DFT results

NpPd2Sb2 (space group #139); GGA-PBE; theoretical density 10.20 g/cc; energy relative to competing phases 100 meV/atom; crystal binding energy relative to isolated atoms 3.96 eV per atom; DOS at the Fermi level 0.71 per eV per atom
MgPtAu4 (space group #174); r²SCAN; theoretical density 16.41 g/cc; crystal binding energy relative to isolated atoms 3.78 eV per atom; DOS at the Fermi level 0.32 per eV per atom
RbTlNi4S4 (space group #123); r2SCAN+rVV10; theoretical density 5.94 g/cc; energy relative to competing phases 56 meV/atom; crystal binding energy relative to isolated atoms 4.08 eV per atom; DOS at the Fermi level 0.54 per eV per atom
LaMgSn (space group #62); r²SCAN; theoretical density 5.49 g/cc; crystal binding energy relative to isolated atoms 3.66 eV per atom
Cs2LiVO4 (space group #36); r2SCAN+rVV10; theoretical density 4.38 g/cc; crystal binding energy relative to isolated atoms 4.93 eV per atom
copper germanium selenide (Cu2GeSe3) (space group #146); r²SCAN; theoretical density 5.54 g/cc; energy relative to competing phases 97 meV/atom; crystal binding energy relative to isolated atoms 3.42 eV per atom; DOS at the Fermi level 0.55 per eV per atom; vs observed: Cu2GeSe3 (ZnS type): density = 5.65 g/cm³ (X-ray)
TaMoN (space group #129); r²SCAN; theoretical density 13.06 g/cc; crystal binding energy relative to isolated atoms 7.01 eV per atom; DOS at the Fermi level 0.235 per eV per atom
cesium tetrafluoroborate (CsBF4) (space group #141); GGA-PBE; theoretical density 3.29 g/cc; energy relative to competing phases 6 meV/atom; crystal binding energy relative to isolated atoms 4.97 eV per atom; vs observed: CsBF4 (barite type, Pnma): density = 3.305 g/cm³
SrTiF4 (space group I41/amd); r2SCAN+U; theoretical density 4.27 g/cc; energy relative to competing phases 51 meV/atom
Sr2FeAlO5 (space group #1); r2SCAN+U; theoretical density 4.75 g/cc
cesium antimonide (Cs3Sb) (space group #194); GGA-PBE; theoretical density 3.74 g/cc; crystal binding energy relative to isolated atoms 1.58 eV per atom; DOS at the Fermi level 0.03 per eV per atom; vs observed: Cs3Sb (cubic): density = 4.4 g/cm³
Li3TeI (space group #11); r2SCAN+rVV10; theoretical density 3.39 g/cc; energy relative to competing phases 37 meV/atom; crystal binding energy relative to isolated atoms 2.98 eV per atom
AuNbI6 (space group #12); r2SCAN+rVV10; theoretical density 5.77 g/cc; energy relative to competing phases 68 meV/atom; crystal binding energy relative to isolated atoms 2.75 eV per atom
Ge2O3Cl2 (space group #148); r2SCAN+D4; theoretical density 3.19 g/cc; energy relative to competing phases 94 meV/atom
Yb2O3 (space group C2/m); r2SCAN+rVV10; theoretical density 10.20 g/cc; energy relative to competing phases 32 meV/atom; crystal binding energy relative to isolated atoms 6.12 eV per atom; vs observed: Yb2O3 (cubic, Ia-3): density = 9.2 g/cm³ (298 K)
cesium chromium trichloride (CsCrCl3) (space group #15); r2SCAN+rVV10; theoretical density 3.57 g/cc; energy relative to competing phases -10 meV/atom; crystal binding energy relative to isolated atoms 3.58 eV per atom
Ruddlesden–Popper potassium tetrafluoronickelate(II); r²SCAN; theoretical density 3.39 g/cc; energy relative to competing phases -7 meV/atom; crystal binding energy relative to isolated atoms 4.15 eV per atom
EuTl3 (space group #221); GGA-PBE; theoretical density 10.76 g/cc; energy relative to competing phases -35 meV/atom; crystal binding energy relative to isolated atoms 2.27 eV per atom; DOS at the Fermi level 0.85 per eV per atom
CdSbO2F (space group #11); r²SCAN; theoretical density 6.05 g/cc; crystal binding energy relative to isolated atoms 3.75 eV per atom
Bi2Po3 (space group R-3m); rev-vdW-DF2; theoretical density 9.36 g/cc; DOS at the Fermi level 0.00 per eV per atom
calcium metavanadate (CaV2O6) (space group #15); r2SCAN+rVV10; theoretical density 3.72 g/cc; energy relative to competing phases 42 meV/atom; crystal binding energy relative to isolated atoms 6.05 eV per atom
Cs2SrSnI6 (space group Fm-3m); r2SCAN+rVV10; theoretical density 4.14 g/cc; crystal binding energy relative to isolated atoms 3.00 eV per atom
VMoP2 (space group #44); r²SCAN; theoretical density 6.28 g/cc; energy relative to competing phases 19 meV/atom; crystal binding energy relative to isolated atoms 5.06 eV per atom; DOS at the Fermi level 0.50 per eV per atom
YbAg (space group #63); r²SCAN; theoretical density 9.27 g/cc; energy relative to competing phases -33 meV/atom; crystal binding energy relative to isolated atoms 2.79 eV per atom; DOS at the Fermi level 0.90 per eV per atom; vs observed: YbAg (high-temperature form, CsCl type, Pm-3m): density = 9.36 g/cm³ (X-ray density, X-ray diffraction)
Rb2La3AsS4 (space group #166); r2SCAN+rVV10; theoretical density 4.35 g/cc; energy relative to competing phases 2 meV/atom; crystal binding energy relative to isolated atoms 5.09 eV per atom
Tl2CdBr4 (space group #132); r²SCAN; theoretical density 5.76 g/cc; energy relative to competing phases 55 meV/atom; crystal binding energy relative to isolated atoms 2.49 eV per atom
CaYNiSi2 (space group #12); r²SCAN; theoretical density 4.21 g/cc; energy relative to competing phases 47 meV/atom; crystal binding energy relative to isolated atoms 4.77 eV per atom; DOS at the Fermi level 0.41 per eV per atom
RbK4IO6 (space group #8); r²SCAN; theoretical density 3.62 g/cc; energy relative to competing phases 8 meV/atom; crystal binding energy relative to isolated atoms 3.22 eV per atom
FeTiF8 (space group #65); r2SCAN+U+rVV10; theoretical density 3.46 g/cc
KMnFeO4 (space group P1); r2SCAN+U; theoretical density 3.76 g/cc; energy relative to competing phases -12 meV/atom
LuZrHgGa2 (space group #65); GGA-PBE; theoretical density 9.85 g/cc; energy relative to competing phases 62 meV/atom; crystal binding energy relative to isolated atoms 3.63 eV per atom; DOS at the Fermi level 0.48 per eV per atom
Li9U2S8 (space group R-3m); r²SCAN; theoretical density 3.67 g/cc; energy relative to competing phases 53 meV/atom; crystal binding energy relative to isolated atoms 4.14 eV per atom; DOS at the Fermi level 0.30 per eV per atom